YIn2N3 [Immm] was studied in GW (G0W0@PBEsol), where its calculated bandgap energy equals 0.67 eV.
Pd5AuSn2 [Amm2] was studied in PBE, where its calculated bandgap energy equals 0.00 eV.
CuZnW₂O₈ [No. 3] was studied in LDA (remark: doubtful: it includes the strain energy of another functional's geometry), where its formation energy per atom equals -2.08 eV per atom.
Within LAK, ordered ZrSe₀.₅S₀.₅ [No. 44] is found to have a calculated bandgap energy of 0.00 eV.
Within LDA, KNaH₄N₂ [No. 6] is found to have a crystal density of 1.820 g/cm3, a mean NN distance of 1.394 Å, a cell length b of 3.474 Å, a lattice parameter c of 5.708 Å, a β (conventional cell) of 98.97 degrees and a Na-site bond length averaged over the 11 nearest neighbours of 2.730 Å.
FeCoPdNi [No. 47] was studied in EAM (force field), where its mean atomic volume equals 12.3 Å³/atom.
Within PBE, LiPdIn2 [Fm-3m] is found to have a crystal density of 7.786 g/cm3, a mean NN distance of 2.875 Å, a lattice parameter a of 6.639 Å and a Pd-site bond length averaged over the 8 nearest neighbours of 2.875 Å.
GeSi3O8 [Cmmm] (-1.5% biaxial strain in the (001) plane) was studied in GLLB-SC, where its calculated bandgap energy equals 6.63 eV.
Within revPBE, CdHgCa2S4 [P3m1] is found to have an average electron effective mass of 0.17 m_0.
Ni₄AuCuSn₂ [No. 38] was studied in PBE (remark: doubtful: it includes the strain energy of another functional's geometry), where its formation energy per atom equals -0.07 eV per atom.
Within MACE-MPA-0 (machine-learned potential), MgZn₅Se₆ [No. 8] is found to have a Hill-averaged shear modulus G_H of 23.05 GPa and a modulus of elasticity (Hill average) of 60.63 GPa.
Within PET-MAD-S 1.6 (machine-learned potential), ordered Mg₀.₂Hg₀.₈Te [No. 119] is found to have a mean atomic volume of 35.2 Å³/atom.